First-principles data

[GGA-PBEsol] CuIn3As2Se2 in P-4m2, +1.5% uniaxial strain parallel to [110]: total energy per atom referenced to zero strain = 0.651 meV per atom
[PET-OMat-S (machine-learned potential)] MgY2NiAg in Cmmm, (100) biaxial strain, ε = +3%: total energy per atom referenced to zero strain = 10.99 meV per atom, half-trace of the in-plane stress tensor (compression negative) = 2.567 GPa
[PBE+D3] cubic LaAlO3 in Pm-3m, -3% axial strain along [001] at fixed cross-section: total energy per atom referenced to zero strain = 11.74 meV per atom, σ (uniaxial, tension positive) = -12.07 GPa
[MACE-MPA-0 (machine-learned potential)] NiCo5Pd2 in P3m1, (0001) biaxial strain, ε = +1.5%: total energy per atom referenced to zero strain = 6.171 meV per atom, half-trace of the in-plane stress tensor (compression negative) = 5.180 GPa
[MACE-MPA-0 (machine-learned potential)] LiAg7 in Fm-3m, +4.5% shear strain between [001] and [110]: total energy per atom referenced to zero strain = 4.500 meV per atom, shear stress component = 1.803 GPa
[r²SCAN] ScGaN2 in P4/mmm, -2.4% axial strain along [100] at fixed cross-section: total energy per atom referenced to zero strain = 9.071 meV per atom, σ (uniaxial, tension positive) = -11.48 GPa
[r²SCAN] AlN in Fm-3m, +1.6% biaxial strain in the (111) plane: total energy per atom referenced to zero strain = 9.568 meV per atom, half-trace of the in-plane stress tensor (compression negative) = 11.57 GPa
[MACE-MPA-0 (machine-learned potential)] HfZrO4 in Pmmn, +1.6% biaxial strain in the (001) plane, other dimensions held: total energy per atom referenced to zero strain = 10.00 meV per atom, half-trace of the in-plane stress tensor (compression negative) = 8.424 GPa